DFT results

| formula | case | method | remark | core-level Hf 4f7/2 binding-energy shift (relative to the substrate's own line) [eV] | initial-state part of the Hf 4f7/2 shift (relative to the substrate's own line) [eV] | final-state (screening) part of the Hf 4f7/2 shift (relative to the substrate's own line) [eV] |
|---|---|---|---|---|---|---|
| surface-fluorinated (-111)-oriented monoclinic HfO2 (fluorine areal density 18.3 nm⁻²) | surface Hf atom (bonded to 3 O and 5 F; 2.1 Å below the adsorbate-free surface's top heavy atom) beside intact adsorbed HfCl4, coverage 0.76 per nm² | r2SCAN ΔSCF on r2SCAN+rVV10 geometries | its lab check passed, but had no case like this; the surface is metastable, as it has a lower form; partly dissociated, with a bond stretched by over 18%; a bond of the surface opens; less sure for a transition metal in a compound | 1.13 | 0.90 | 0.23 |